the reaction Al(CH3CH(CH2)CH3)3* → Al(CH3CH(CH2)CH3)2* + CH3CH(CH2)CH3* on Al-terminated θ-CuAl2(001) precovered with 1.1 acac per nm² (1.83 nm² cell, acac: acetylacetonate) was studied in harmonic transition-state theory on r2SCAN+rVV10//rev-vdW-DF2 (remark: the same calculation in rev-vdW-DF2 missed its lab check on clean surfaces' barriers; the barrier may be too high, as the path starts above the reactants' lowest state; the layer rearranges into a higher form than its reference, and a lower one may exist; may be too fast, as any rise to the separated fragments isn't counted), where its common logarithm of the reaction probability per surface collision from the gas phase at 300 °C, layer blocking not included equals 0.0.
Within r2SCAN+rVV10, N$_{2}$O/fluorinated α-Al$_{2}$O$_{3}$(0001) (15.3 bridging F nm⁻²) (not dissociated, surface concentration 0.73E14 cm-2) is found to have a deformation energy of the surface of 0.00 eV, an adsorbate preparation energy of 0.00 eV, an interaction energy between the deformed adsorbate and the deformed surface of -0.18 eV, a change in nonlocal dispersion energy on adsorption of -0.12 eV, a ΔZPE of adsorption of 0.01 eV and a highest-frequency harmonic mode of the adsorbate of 2343 cm-1.
Within RPBE//rev-vdW-DF2, the reaction CH2OH* → HCHO* + H* on Mo(111) (remark: not checked against measurements) is found to have a ΔE$_{rxn}$ (species adsorbed separately) of -0.88 eV.
Cl segregated to the Σ75 (3 -4 0)/(2 -11 10) asymmetric grain boundary (52.2°) in fcc Ir (lowest-energy decoration found, 3.61 solute atoms per nm²) was studied in LAK + Landauer transport (remark: the same calculation in r2SCAN missed its lab check on pure metals' clean boundaries; the solute changed the boundary's structure; a lower structure may exist), where its change in specific resistance relative to the clean grain boundary equals 0.184 fΩ m², its specific resistance (resistance × area) equals 0.800 fΩ m², its mean electron reflection probability for incidence from the (3 -4 0) grain equals 61.7 %, its mean electron reflection probability for incidence from the (2 -11 10) grain equals 61.1 % and its Landauer conductance divided by cross-sectional area equals 0.7678 ×10¹⁵ S/m².
Within harmonic transition-state theory on optB88-vdW//rev-vdW-DF2, SiCl$_{3}$(ads) → SiCl$_{2}$(ads) + Cl(ads) on the W(110) surface (remark: the same calculation in rev-vdW-DF2 missed its lab check on barriers) is found to have a log10 of the forward rate constant in s⁻¹ at 200 °C of 11.4, a log10 of the forward rate constant in s⁻¹ at 300 °C of 11.6, a log10 of the forward rate constant in s⁻¹ at 400 °C of 11.7 and a log10 of the backward rate constant in site⁻¹ s⁻¹ at 300 °C and unit coverages of 5.4.
Within ωB97M-V//ωB97X-D3(BJ), the gas-phase dissociation guan⁺ (rearranged) → (CH3)2CHNC(N(CH3)2)NC(CH3)2⁺ + H (parent molecule: the neutral radical of the N,N'-diisopropyl-2-dimethylamidoguanidinato ligand) (remark: not checked against measurements) is found to have a dissociation energy D_0 of 2.88 eV.
Within PW6B95-D3(BJ)//ωB97X-D3(BJ), the gas-phase reaction Si(CH3)3(OCH3) + Si(O)(OSiH3)3 → Si(CH2)(CH3)2(OCH3) + Si(OH)(OSiH3)3 (second reactant: a molecular model of a non-bridging oxygen, which is an Si-O radical; surface modeled: silica) (remark: not checked against measurements) is found to have an enthalpy of activation at 298 K (doublet pathway, from separated reactants) of -35.8 kJ/mol.
Within DFT (r2SCAN), an In atom (bonded to 6 O; 2.48 Å from the defect) at interstitial H (charge -1; as H on metal; nearest metals In at 1.8 Å, In at 2.2 Å, In at 2.5 Å, In at 3.0 Å and In at 3.2 Å) in amorphous indium gallium oxide with an atomic In:Ga ratio of 2:1 (remark: such values missed their lab check, which had only other elements; a learned potential made the glass; usually not the lowest form at this charge; includes a lasting rearrangement of the glass; the sign means little, as η is near 1) is found to have a ¹¹⁵In quadrupolar coupling constant C_Q of -302 MHz and an EFG asymmetry parameter η of 0.93.
Al$_{2}$Pt$_{3}$Sr (space group P6/mmm, no. 191) ((11-20) single crystal, in-plane transport perpendicular to [0001], fully diffuse surface scattering (p = 0)) was studied in PBEsol + a Boltzmann size-effect model (remark: not checked against measurements; its bulk resistivity comes from a calculation that missed its lab check; the lattice has imaginary phonons at 295 K in one or more functionals), where its electrical resistivity as a 5 nm thin film at 295 K equals 66.5 μΩ-cm, its electrical resistivity as a 10 nm thin film at 295 K equals 47.1 μΩ-cm and its electrical resistivity as a 20 nm thin film at 295 K equals 36.5 μΩ-cm.
A Zn atom (bonded to 4 O; 3.52 Å from the defect) at an O vacancy (charge +2; the missing O was bonded to 2 In, 1 Ga and 1 Zn; nearest metals Zn at 1.9 Å, Ga at 2.0 Å, In at 2.4 Å, In at 2.6 Å and Ga at 3.3 Å) in a-InGaZnO (In:Ga:Zn = 2:1:2) was studied in DFT (r2SCAN) (remark: not checked against measurements; a learned potential made the glass; without the cell's charged background, about 0.2 eV higher per unit of positive charge; with the core hole its sign may differ), where its Zn 1s binding energy shift without final-state effects, relative to the Zn average in the defect-free film equals 0.02 eV and its change in the atom's initial-state Zn 1s binding energy on introducing the defect equals 0.29 eV.
the gas-phase reaction Si(NHtBu)(OMe)3 → Si(NH2)(OMe)3 + Me2C=CH2 was studied in CCSD(T)//PBE0-D3(BJ) (remark: not checked against measurements), where its ΔH(298 K) of reaction equals 65.0 kJ/mol.
one Hf atom on free-standing graphene with a divacancy whose 4 rim atoms are replaced by N (where it lands) was studied in r2SCAN+rVV10 (remark: this method missed its lab check), where its distance of the atom from the monolayer mid-plane equals 0.91 Å.
tetragonal (P42/nmc) HfO2 with Al on 6.25% of the cation sites, compensating vacancies on 1.56% of the O sites and uncompensated vacancies on 3.12% of the O sites (stress-free, one quasi-random Hf30Al2O61 cell) was studied in r2SCAN+rVV10 (remark: the tetragonal cell is distorted, and is tetragonal only on average), where its Bader charge of Al (average) equals 2.58 e, its Bader charge of Hf (average) equals 2.65 e and its Bader charge of O (average) equals -1.39 e.
Within PBE0-D3(BJ), the gas-phase reaction SiH2(NHtBu)2 + HF → SiH2F(NHtBu) + tBuNH2 (remark: not checked against measurements) is found to have a ΔH(298 K) of reaction of -81.8 kJ/mol and a molar reaction entropy Δ_rS_m at 298 K and 1 bar of 41 J/(mol K).
the gas-phase reaction [Ge(OH)2]2 → 2 Ge(OH)2 was studied in r2SCAN-D4//PBE0-D3(BJ) (remark: not checked against measurements), where its ΔH_298K of dissociation equals 94.4 kJ/mol.
An In atom (neighbours O at 2.11, 2.11, 2.12 and 2.17 Å; nearest metal Zn at 3.06 Å; 2.14 Å from the defect) at an O vacancy (charge +1; the missing O was bonded to 2 In, 1 Ga and 1 Zn; nearest metals In at 2.1 Å, In at 2.2 Å, Ga at 2.4 Å, Zn at 2.5 Å and In at 3.2 Å) in amorphous-phase InGaZnO$_{4}$ was studied in DFT (r2SCAN) (remark: a learned potential made the glass; this form is never the stable one in HSE06), where its s-like net spin within the atom's PAW radius equals 0.043 electrons, its α minus β p-electron population in the atom's PAW sphere equals 0.034 electrons and its atomic d spin population ρ$_{d}$ within the PAW radius equals 0.012 electrons.